| Formula | Space group | Case | Method | Remark | Result |
|---|---|---|---|---|---|
| the gas-phase dissociative electron attachment e⁻ + Ru(allyl)Br(CO)3 → RuBr(CO)3 + allyl⁻ | - | - | PBE0-D3(BJ)//ωB97X-D3(BJ) | not checked against measurements | thermodynamic threshold energy at 0 K 2.07 eV |
| TiBr4 on an initially clean (111) surface of CoSi2, topmost layers Si-Co-Si | - | not dissociated, surface concentration 0.91E14 cm-2 | r2SCAN+rVV10 | not checked against measurements; partly dissociated, with a bond stretched by over 18%; at best metastable, as a reacted form is lower in r2SCAN+rVV10 | energy of adsorption, negative when adsorption is favorable -1.45 eV |
| quartz (silicon(IV) oxide) | P3221 | Pt atom occupying a Si lattice site (Pt(Si)), N↑ − N↓ equivalent to 2 μB at q = 0 and 1 μB at q = -1 | HSE06 hybrid DFT | such energies were too low in their lab check | Eem^vert (e⁻ capture, initial q = 0) 3.45 eV; vertical defect-to-conduction-band transition energy, initial charge -1 5.48 eV; Eem^vert (h⁺ capture, initial q = -1) 2.35 eV; E_abs for hole photoemission to the valence band from q = 0 (vertical) 4.38 eV |
| ferroelectric lithium metaniobate | R3c | Zn atom occupying a Li lattice site (Zn(Li)) | DD-RSH-CAM | this method missed its lab check | (+/0) defect level above the top of the valence band 5.27 eV; (+/0) defect level below the bottom of the conduction band 1.02 eV |
| gas-phase ion-pair formation e⁻ + SnH3Et → SnH2Et⁺ + H⁻ + e⁻ | - | - | ωB97M-V//ωB97X-D3(BJ) | not checked against measurements | thermodynamic threshold energy at 0 K 9.42 eV |
| HfAl | Cmcm | hop of a host Hf atom into an adjacent Hf vacancy, jump vector (0.5, 0.17, 0.5) in fractional coordinates, jump length 3.28 Å | r2SCAN + a wind-force scattering model | this method missed its lab check; its sign is often wrong in transition metals | electron-wind coefficient K = Z*_wind ρ for current along the jump (negative for a push along the electron flow) 59 μΩ-cm; K (= Z_wind·ρ, j ∥ a, negative along the electron flow) 153 μΩ-cm; wind effective valence–resistivity product K for current parallel to b (negative for momentum transfer that pushes the atom along the electron flow) -119 μΩ-cm; electron-wind coefficient K = Z*_wind ρ for current along c (negative for a push along the electron flow) 143 μΩ-cm |
| InGaZnO4 | P2/m | Ir on Ga's site, Ga and Zn ordered in rows, charge +1, spin 1/2, about Cs symmetry, nucleus: Ga with 5 O at 1.85 to 2.20 Å, 3.43 Å from the atom with the most spin, mean of 2 alike | HSE06 hybrid DFT | the isotropic part lacks core polarization | principal value of A(⁶⁹Ga) closest to zero 87.0 MHz; ⁶⁹Ga principal hyperfine coupling constant (second largest in magnitude) 87.8 MHz; largest-magnitude principal value of the ⁶⁹Ga hyperfine tensor 106 MHz |
| SiH2 on amorphous Al2O3 with 7.2 OH/nm² | - | coverage 0.90 per nm², reacted: SiOH3 (with OH from the surface, on Al) | r2SCAN+rVV10 | not checked against measurements; one small patch, and a learned potential made the glass; the surface is metastable, as it has a lower form; other products may be lower | reactive adsorption energy relative to the gas-phase molecule (negative = exothermic) -2.37 eV |
| Kr + Ir system (two neutral atoms in free space) | - | state: lowest found, energy reference: free atoms | scalar-relativistic ωB97M-V | not checked against measurements; lacks spin-orbit coupling, which matters here | interaction energy ΔE_int at 1.8 Å 6.122 eV; interaction energy ΔE_int at 2 Å 2.180 eV; interaction energy ΔE_int at 2.2 Å 0.825 eV; interaction energy ΔE_int at 2.4 Å 0.521 eV; interaction energy ΔE_int at 2.6 Å 0.274 eV; interaction energy ΔE_int at 2.8 Å 0.135 eV |
| P-4m2 Si3Ge containing P_Si substitutional defects at 7.5×10²⁰ cm⁻³ (2.08% of all Si sites) | - | ordered alloy, periodic array of neutral dopants, site beside 4 Si, at the undoped r2SCAN lattice, site symmetry -42m, no spin-orbit coupling | LAK on r2SCAN geometries | not checked against measurements; another form is close in energy, and other methods may prefer it | energy of the conduction valley at 0.33 of the way from Γ to Z relative to the band edge (undoped host) 0.156 eV; change on doping in the energy of the conduction valley at 0.33 of the way from Γ to Z relative to the band edge -0.039 eV |
| H-covered Al(100) at a coverage of 0.8 H atoms/nm², starting from the clean surface | - | reaction 1/2 H2(g) → H(surface), surface unit cell of 1.27 nm² | RPBE//r2SCAN+rVV10 | r2SCAN+rVV10 missed its lab check | average reaction energy from zero to this coverage 0.21 eV |
| C at an interstitial site near the interface between (1-100)-oriented 4H-SiC and its SiO2 overlayer | - | 3.9 Å into the 4H-SiC from interface 1, bonded to 1 C + 2 Si at charge +2, bonded to 1 C + 3 Si at charge -2 | r2SCAN meta-GGA | one site in one model; the same calculation in HSE06 missed its lab check | effective correlation energy U (negative for negative-U behavior), charge state +1 0.68 eV; effective correlation energy U (negative for negative-U behavior), charge state 0 0.85 eV; effective correlation energy U (negative for negative-U behavior), charge state -1 0.48 eV |
| hydroxylated (-111) face of monoclinic-phase ZrO2 bearing 4.5 bridging OH groups per square nanometer | - | S atom (in CH3O3S; bonded to 3 O and C) of reacted MeSO3H (split into CH3O3S (on Zr) and H (on O)), adsorption density 0.75 nm⁻² | HSE06 ΔSCF on r2SCAN+rVV10 geometries | its lab check passed, but had no case like this; other products may be lower | S 2p3/2 XPS binding energy referred to the vacuum level of the surface before adsorption and calibrated to a single measured peak 173.79 eV |
| single platinum atom substituted into the rhodium lattice 4.3 Å beneath the (111) face | - | - | r2SCAN+rVV10 on rescaled rev-vdW-DF2 geometries | the same calculation in rev-vdW-DF2 missed its lab check on pure metals; the slab may have a lower magnetic state | E_f(Pt_Rh) with respect to solid Pt and Rh -0.09 eV |
| non-crystalline In–Ga–Zn oxide with [In]:[Ga]:[Zn] = 3:1:2 | - | In atom (bonded to 5 O at 2.07 to 2.16 Å), defect-free, melt-quenched sample 3 | HSE06 on r2SCAN geometries | such values missed their lab check, which had only other elements; a learned potential made the glass | indium-115 quadrupolar coupling C_Q 175 MHz |
| ScCl3 + CO dissociation channel of the isolated ScCl3(CO) molecule | - | - | PBE0-D3(BJ)//ωB97X-D3(BJ) | not checked against measurements | D_0 0.69 eV |